{"compound": "V₃Fe₃C", "space_group": "Fd3̄m, no. 227", "method": "r2SCAN", "remark": "metallic, and in good metals electrons carry most of the heat", "B/G": 1.74, "longitudinal sound velocity [km s⁻¹]": 7.03, "transverse acoustic velocity [km s⁻¹]": 4.01, "average sound speed v_avg [km s⁻¹]": 4.46, "TD [K]": 589, "minimum phonon thermal conductivity [W/m·K]": 1.7}
{"compound": "Mg₂ZnIrO₆", "space_group": "R3, no. 146", "method": "r2SCAN", "B/G": 2.63, "longitudinal sound velocity [km s⁻¹]": 5.91, "transverse acoustic velocity [km s⁻¹]": 2.97, "average sound speed v_avg [km s⁻¹]": 3.33, "TD [K]": 452, "minimum phonon thermal conductivity [W/m·K]": 1.4}
{"compound": "rubidium vanadyl phosphate", "space_group": "P2₁2₁2₁, no. 19", "method": "r2SCAN+U", "B/G": 2.05, "longitudinal sound velocity [km s⁻¹]": 4.37, "transverse acoustic velocity [km s⁻¹]": 2.38, "average sound speed v_avg [km s⁻¹]": 2.65, "TD [K]": 315, "minimum phonon thermal conductivity [W/m·K]": 0.81}
{"compound": "LaYAu₂Bi₄", "space_group": "P4mm, no. 99", "method": "r2SCAN+rVV10", "remark": "metallic, and in good metals electrons carry most of the heat", "B/G": 2.95, "longitudinal sound velocity [km s⁻¹]": 2.97, "transverse acoustic velocity [km s⁻¹]": 1.44, "average sound speed v_avg [km s⁻¹]": 1.61, "TD [K]": 161, "minimum phonon thermal conductivity [W/m·K]": 0.36}